With r2SCAN+U, we obtain for URb2CsF6 (space group No. 146) a formation energy of -3.3 eV per atom.
With DFT (r2SCAN), we obtain for ScSeO3Br (space group No. 62) an electron effective mass along the b axis of 0.94 m_e, a c-axis electron effective mass of 7.7 m_e and a m_e* along a of 15 m_e.
Calculations on Al11PtLa (space group No. 12) with DFT (r2SCAN) yield a real relative permittivity (n² − k²) at 633 nm of -27 and an imaginary dielectric function ε_2(633 nm) of 29.
With r2SCAN+rVV10, we obtain for Ca3SbP (space group No. 51) an interband threshold energy E_ib of 1.28 eV, a solar energy absorption of an opaque layer of 68 %, a visible light transmittance of a 10 nm film of 43 %, a hyperbolic spectral bandwidth Δ(ħω) of 0.00 eV and an interband ε_2 averaged over 800–2500 nm of 0.61.
Calculations on C12H18Cl4N2OZn (space group No. 2) with hybrid DFT (HSE06) yield a calculated min. direct gap of 5.44 eV and a calculated band gap with SOC of 5.40 eV.
With r2SCAN+rVV10, we obtain for C6H14Bi2I8N2O4S2 (space group P21) an average Bader charge of N of -1.12 e, an average Bader charge of H of 0.35 e, an average Bader charge of Bi of 1.19 e, an average Bader charge of C of 0.64 e, an average Bader charge of O of -1.24 e and an average Bader charge of S of -0.01 e.
With DFT (r2SCAN), we obtain for Nb3TiLaBa4O15 (space group No. 156) a Ti 3d electron count per atom (filled states) of 2.0, a titanium 3d band centre (filled states only, valence band top at zero) of -2.76 eV, a Nb 4d electron count per atom (filled states) of 2.6, a niobium 4d band centre (filled states only, valence band top at zero) of -3.28 eV, an O 2p electron count per atom (filled states) of 5.0 and an oxygen 2p band centre (filled states only, valence band top at zero) of -1.88 eV.
Calculations on VAlMg30O32 (space group No. 123) with r2SCAN+U yield an EFG V_zz (Al) of -4.73 ×10²¹ V/m², an electric field gradient asymmetry η at the aluminum nucleus of 0.00, a modulus of the aluminum nuclear quadrupole coupling e²Qq/h of 16.8 MHz, a highest zero-field quadrupole resonance frequency of the Al nuclei of 5.03 MHz, an EFG V_zz (V) of 0.85 ×10²¹ V/m² and an electric field gradient asymmetry η at the vanadium nucleus of 0.00.
Calculations on BaNa2GeTe4 (space group No. 121) with r2SCAN+rVV10 yield an in-plane (ab) hole effective mass of 0.49 m_e and a hole effective mass along [001] of 1.4 m_e.
Calculations on HgCa3 (space group No. 62) with DFT (r2SCAN) yield a K_0 of 25 GPa.
With r2SCAN+rVV10, we obtain for C11H20N2O4 (space group No. 2) an atomic volume of 7 Å³/atom.
Calculations on Y6PtI10 (space group P-1) with r2SCAN+rVV10 yield a ratio of bulk modulus to shear modulus of 1.48, a longitudinal elastic wave velocity (v_l) of 2.80 km s⁻¹, a transverse wave speed c_T of 1.67 km s⁻¹, a mean sound speed of 1.85 km s⁻¹, a Debye temperature T_D of 165 K and a minimum phonon thermal conductivity of 0.31 W/(m·K).
Calculations on Ga2Ir3Mn (space group No. 65) with DFT (r2SCAN) yield a net magnetic moment μ of 0.0 μB per atom.
With DFT (r2SCAN), we obtain for MgPd4Cu3 (space group P4/mmm) an imaginary part of the dielectric constant due to interband transitions at 0.5 eV of 7.6, an imaginary part of the dielectric constant due to interband transitions at 0.75 eV of 12, an imaginary part of the dielectric constant due to interband transitions at 1 eV of 23, an imaginary part of the dielectric constant due to interband transitions at 1.25 eV of 32, an imaginary part of the dielectric constant due to interband transitions at 1.5 eV of 31 and an imaginary part of the dielectric constant due to interband transitions at 2 eV of 19.
With r2SCAN+rVV10, we obtain for C2H5NaO6P2Zn (space group No. 14) an energy above hull (E_hull) of 30 meV per atom, a cohesive energy (E_coh) of 4.59 eV per atom and a crystallographic density D_x of 2.56 g cm⁻³.
With r2SCAN+rVV10, we obtain for Ti3InSe6 (space group No. 148) a PDOS(E_F) of indium 5s orbitals per eV per atom of In of 0.048, a PDOS(E_F) of indium 5p orbitals per eV per atom of In of 0.14, a PDOS(E_F) of titanium 3d orbitals per eV per atom of Ti of 1.09 and a PDOS(E_F) of selenium 4p orbitals per eV per atom of Se of 0.090.